[PBEsol+D3(BJ)] (010) As1 In3 P1 Sb1 surface (Imm2), t_film = 8.7 Å: ionization potential = 4.63 eV
[DFT (PBE)] rock-salt CaTe (Fm-3m), S substituting for Te, 1 in 16: substitution energy = -0.61 eV
[DFT (r2SCAN)] Bi1 Cu1 O1 Se1 (P4/nmm), neutral Bi on the Cu site (BiCu), 32 atoms/cell: mean outward shift of the defect site's first shell of neighbours = 0.220 Å, largest shift of a host atom = 0.316 Å
[optB88-vdW] TaVWN3 (P-6), Nb substituting for Ta, 16.7% Nb: density of states within about 0.4 eV of the Fermi level = 0.568 states/eV per atom